Calculated properties

We ran r2SCAN+rVV10 on AuRhSb6 (C2/m, No. 12) and found that its D(E_F) is 0.50 per eV per atom.

We ran r²SCAN on Al4Zn3 (C2/m, No. 12) and found that its D(E_F) is 0.35 per eV per atom.

When 1T-NbTe2 is calculated with r2SCAN+rVV10, the D(E_F) is 0.57 per eV per atom.

We ran r²SCAN on MnAu3Zn4 (I4/mmm) and found that its D(E_F) is 0.22 per eV per atom.

We ran r²SCAN on ordered Zr0.5Ti0.5In (P4/mmm, No. 123) and found that its D(E_F) is 0.62 per eV per atom.

When AgNi4Nb (F-43m, No. 216) is calculated with r²SCAN, the D(E_F) is 0.54 per eV per atom.

When TaNbSe4 (C2/m) is calculated with r2SCAN+rVV10, the D(E_F) is 0.58 per eV per atom.

We ran r²SCAN on Pd9AlSn2 (P4/mmm) and found that its D(E_F) is 0.61 per eV per atom.

When AuAg2Sr6 (P2_1/c, No. 14) is calculated with r²SCAN, the D(E_F) is 0.73 per eV per atom.

When Na3C2O6 (Pnnm, No. 58) is calculated with r²SCAN, the D(E_F) is 0.46 per eV per atom.

We ran r²SCAN on Pt3LaSi2 (C2/m, No. 12) and found that its D(E_F) is 0.44 per eV per atom.

When Al7Mo4Ce4C3 (P-1, No. 2) is calculated with r²SCAN, the D(E_F) is 0.76 per eV per atom.

When Sr3CaPd8 (R3m) is calculated with r²SCAN, the D(E_F) is 0.38 per eV per atom.

We ran r²SCAN on InPt8Ba3 (R3m, No. 160) and found that its D(E_F) is 0.28 per eV per atom.

We ran r²SCAN on FeCoP (P-62m) and found that its D(E_F) is 0.46 per eV per atom.

We ran r²SCAN on Mg8IrGe2 (C2/m) and found that its D(E_F) is 0.21 per eV per atom.

We ran r²SCAN on Cr3GaN2 (Cmcm, No. 63) and found that its D(E_F) is 0.33 per eV per atom.

We ran r²SCAN on GaInBa3Ge2 (Imm2, No. 44) and found that its D(E_F) is 0.37 per eV per atom.

When YbCuBi (P63/mmc) is calculated with r²SCAN, the D(E_F) is 0.24 per eV per atom.

We ran r²SCAN on In6Pt4Ba (P-6m2, No. 187) and found that its D(E_F) is 0.34 per eV per atom.

We ran r2SCAN+rVV10 on Bi3In2Mg2 (P-1, No. 2) and found that its D(E_F) is 0.27 per eV per atom.

When Ga2Pd3 (I4/mmm, No. 139) is calculated with r²SCAN, the D(E_F) is 0.31 per eV per atom.

When Co8HfY3 (R3m, No. 160) is calculated with r²SCAN, the D(E_F) is 0.73 per eV per atom.

We ran r²SCAN on Co2ErB2 (I4/mmm, No. 139) and found that its D(E_F) is 0.30 per eV per atom.

We ran r²SCAN on PdNi8Fe2 (C2/m, No. 12) and found that its D(E_F) is 0.83 per eV per atom.

When PtCoO2 (R-3m, No. 166) is calculated with r2SCAN+U, the D(E_F) is 0.095 per eV per atom.

When AgHf6As2 (P-62m, No. 189) is calculated with r²SCAN, the D(E_F) is 0.63 per eV per atom.

When Ni2SnGe (P-6m2) is calculated with r²SCAN, the D(E_F) is 0.48 per eV per atom.

When TiPdAg2 (P4mm) is calculated with r²SCAN, the D(E_F) is 0.59 per eV per atom.

When Ni5Cu (P4/mmm) is calculated with r²SCAN, the D(E_F) is 1.13 per eV per atom.

When Zn4Pd (Cmmm, No. 65) is calculated with r²SCAN, the D(E_F) is 0.24 per eV per atom.

When PtCuRbSe3 (P2_1/m, No. 11) is calculated with r2SCAN+rVV10, the D(E_F) is 0.27 per eV per atom.